Task: estimate the HSE06 result for tetragonal CdPd₅As (space group P4/mmm) (using the Pd₅InAs cell parameters).
Answer: theoretical electronic band gap 0.00 eV

Q: What does AM05 give for rhombohedral ZrZnF₆ (space group R3̄) (-1.6% uniaxial strain parallel to [0001])?
A: The theoretical electronic band gap is 6.28 eV.

Q: What does HSE06 give for orthorhombic BiAuNa₂ (space group Cmcm)?
A: The theoretical electronic band gap is 0.68 eV.

Task: estimate the HISS result for tetragonal Al₂Ta (space group P4/nmm).
Answer: theoretical electronic band gap 0.00 eV

Task: estimate the HSE06 result for orthorhombic PtIrWV (space group Pmmm).
Answer: theoretical electronic band gap 0.00 eV

Q: What does HSE06 give for γ-Ge₃N₄?
A: The theoretical electronic band gap is 3.44 eV.

Q: What does OFR2 give for tetragonal Cu₂Zr₂GeSiAs₂ (space group P4̄m2)?
A: The theoretical electronic band gap is 0.00 eV.

Q: What does AK13 give for SiGe7 (space group P-4m2) (at 4 GPa)?
A: The theoretical electronic band gap is 1.08 eV.

Task: estimate the r2SCAN result for PtRh (space group P-6m2).
Answer: theoretical electronic band gap 0.00 eV

Task: estimate the GW (G0W0@r2SCAN) result for AlGa4N4P (space group Cm).
Answer: theoretical electronic band gap 1.32 eV

Q: What does mBJ give for Mg2Cd2ZnTe5 (space group R3m)?
A: The theoretical electronic band gap is 2.10 eV.

Q: What does r2SCAN+rVV10 give for CuAl2-type NiTa₂?
A: The theoretical electronic band gap is 0.00 eV.
As measured, it has a band gap of 0 eV (C16, a metal, no gap).

Task: estimate the N12-SX result for rhombohedral GaIn₄P₃As₂ (space group R3m).
Answer: theoretical electronic band gap 0.84 eV

Q: What does PBE0@PBE give for CdZn2S3 (space group P3m1) (+2.4% biaxial strain in the (11-20) plane)?
A: The theoretical electronic band gap is 3.03 eV.

Task: estimate the vdW-DF-C09 result for orthorhombic Pd₃Zn₆Ir₂Ru (space group Cmmm).
Answer: theoretical electronic band gap 0.00 eV

Task: estimate the optB88-vdW result for monoclinic Hg₃Zn₃Se₂S₄ (space group Cm).
Answer: theoretical electronic band gap 0.25 eV

Task: estimate the vdW-DF-cx result for CuSnF6 (space group P-1) (remark: doubtful: the gap is so narrow that the bands may be crossed or inverted).
Answer: theoretical electronic band gap 0.07 eV

Task: estimate the DD-r2SCANH result for orthorhombic ZnBaTe₂O₇ (space group Ama2) (at 5 GPa).
Answer: theoretical electronic band gap 4.54 eV

Q: What does HISS give for orthorhombic ZnPdRhAl (space group Imm2)?
A: The theoretical electronic band gap is 0.00 eV.

Task: estimate the mBJ result for monoclinic SnPb₄Te₅ (space group C2/m).
Answer: theoretical electronic band gap 0.94 eV
Experiment gives Pb0.8Sn0.2Te (alloy, Fm-3m) a band gap of 0.21 eV (300 K, p-type, electrolyte contact, near-surface region, capacitance-voltage extrapolation).

Q: What does GW (G0W0@PBE) give for orthorhombic N₃Cl (space group Cmc2₁)?
A: The theoretical electronic band gap is 5.90 eV.

Task: estimate the PBEsol result for Sc3In2GaN6 (space group P3m1).
Answer: theoretical electronic band gap 1.27 eV

Task: estimate the optB88-vdW result for monoclinic AlGaSc₂N₄ (space group P2/m) (under uniaxial strain of +2% in the [100] direction, other dimensions fixed).
Answer: theoretical electronic band gap 1.20 eV

Task: estimate the PBE0 result for cubic ZnMg₃Se₄ (space group P4̄3m).
Answer: theoretical electronic band gap 3.85 eV

Q: What does HSE12s give for trigonal AlSiCN (space group P3m1)?
A: The theoretical electronic band gap is 4.48 eV.

Q: What does HSE06 give for orthorhombic CuCr₅ (space group Cmmm)?
A: The theoretical electronic band gap is 0.00 eV.

Q: What does HSE06 give for Al6Si5 (space group R-3c) (-1.6% biaxial strain in the (0001) plane)?
A: The theoretical electronic band gap is 0.82 eV.

Task: estimate the r2SCAN result for AlVO4 (space group Cmcm) (on the lattice of ScVO4).
Answer: theoretical electronic band gap 3.02 eV

Task: estimate the HSE06 result for orthorhombic BiAuKCs (space group Ama2).
Answer: theoretical electronic band gap 1.36 eV

Q: What does PBEsol give for tetragonal Al₂InScN₄ (space group P4̄m2) (at 15 GPa)?
A: The theoretical electronic band gap is 2.24 eV.

Q: What does r2SCANh give for rhombohedral Sn₂Si₃Ge₅ (space group R3m) ([0001]–[11̄00] shear strain: +0.75%)?
A: The theoretical electronic band gap is 0.49 eV.

Task: estimate the HSE06 result for tetragonal SnMg₂GeP₄ (space group I4̄).
Answer: theoretical electronic band gap 2.29 eV